## TiAl3-type TaPd3, Ni_Ta, sublattice concentration 1/9
hybrid DFT (HSE06) results
substitution energy: 1.5 eV

## 1T-tantalum disulfide (space group P-3m1), Cr_Ta, sublattice concentration 1/9
hybrid DFT (HSE06) results
remark: doubtful: it includes the strain energy of another functional's geometry
substitution energy: 0.6 eV

## TaW2Mo (space group P4/mmm), Sc_Ta, sublattice concentration 1/8
vdW-DF2 results
remark: doubtful: it includes the strain energy of another functional's geometry
substitution energy: 0.7 eV

## rutile-type iridium oxide, Cd_Ir, sublattice concentration 1/8
DFT (r2SCAN) results
substitution energy: 1.0 eV

## CaIrO3-type magnesium metagermanate, Pb_Ge, sublattice concentration 1/6
DFT (PBEsol) results
substitution energy: 3.6 eV

## W2Ir3Zn (space group P4/mmm), Cd_Zn, sublattice concentration 1/4
hybrid DFT (HSE06) results
substitution energy: 1.1 eV

## MnPd5S (space group P4/mmm), vanadium substitutional on Mn, sublattice concentration 1/4
DFT (PBEsol) results
substitution energy: 0.0 eV

## Bi4Ta2O11 (space group P-1), S_O (site 4 of 11), sublattice concentration 1/22
DFT (PBEsol) results
substitution energy: 2.7 eV

## K3BAs2 (space group C2/c), P_As, sublattice concentration 1/8
r2SCAN+D3(BJ)-ATM results
remark: doubtful: it includes the strain energy of another functional's geometry
substitution energy: -0.1 eV

## cobalt sulfarsenide (space group Pmn2_1), O_S, sublattice concentration 1/8
hybrid DFT (HSE06) results
substitution energy: 0.1 eV

## Sc3Zn8Al (space group R3m), Sn substituting for Al, 1 in 4
r2SCAN+SOC results
remark: doubtful: it includes the strain energy of another functional's geometry
substitution energy: 0.3 eV

## Ba3Mg2Al7 (space group R-3m), Cd_Al (6-fold site), sublattice concentration 1/28
DFT (PBEsol) results
substitution energy: 0.1 eV